| crystal | space group | method | average volume per atom [Å^3/atom] |
|---|---|---|---|
| CaLa2Ag5Au | Amm2 | hybrid DFT (HSE06) | 25 |